First-principles data

formula  symmetry  system  method  remark  calculated largest energy gap near the Fermi level [eV]  calculated energy gap between occupied and unoccupied states [eV]
orthorhombic ordered Mg0.5Cd0.5S0.5Te0.5  Pmm2  neutral S monovacancy, 32-atom cell  HSE  -  2.213  2.213
orthorhombic ordered Cd0.5Hg0.5S0.25Te0.75  Pmm2  neutral Cd monovacancy (next to 2 S and 2 Te), 32-atom cell  HSE  -  0.705  0.000
delafossite copper indium oxide  -  As substituting for In, 1 in 7  vdW-DF-cx  -  1.203  1.203
trigonal Pd2Se3Tl  P-3m1  Co substituting for Pd (6-fold site), 1 in 12  HSE  doubtful  0.507  0.000